{"formula": "Co3Ni", "sg": "Pm-3m", "case": "at 4.5 GPa", "xc": "MEAM (force field)", "remark": "without LO-TO splitting", "highest zone-center phonon frequency [cm⁻¹]": 293}
{"formula": "PtPd2", "sg": "Cmcm", "case": "-4.5% uniaxial strain along [001], other dimensions held", "xc": "r²SCAN", "remark": "without LO-TO splitting", "highest zone-center phonon frequency [cm⁻¹]": 242}
{"formula": "Cd4SnTe5", "sg": "I4/mmm", "xc": "GGA-PBEsol", "remark": "without LO-TO splitting", "highest zone-center phonon frequency [cm⁻¹]": 127}
{"formula": "LuMgNO", "sg": "P4/mmm", "xc": "PET-OMat-S (machine-learned potential)", "remark": "without LO-TO splitting", "highest zone-center phonon frequency [cm⁻¹]": 517}
{"formula": "ScY2Ga2N5", "sg": "R3m", "case": "on the lattice of ScIn2Ga2N5", "xc": "HSE", "remark": "without LO-TO splitting", "highest zone-center phonon frequency [cm⁻¹]": 768}
{"formula": "Fe2SnGe", "sg": "Fm-3m", "case": "on the lattice of Fe2AlGe", "xc": "SevenNet-0 (machine-learned potential)", "remark": "without LO-TO splitting", "highest zone-center phonon frequency [cm⁻¹]": 311}
{"formula": "InAsS", "sg": "P21/m", "case": "+2.4% uniaxial strain along [100], other dimensions held", "xc": "LDA", "remark": "without LO-TO splitting", "highest zone-center phonon frequency [cm⁻¹]": 286}
{"formula": "K3InBr4", "sg": "I4/mmm", "case": "+3.6% biaxial strain in the (001) plane", "xc": "r²SCAN", "remark": "without LO-TO splitting", "highest zone-center phonon frequency [cm⁻¹]": 129}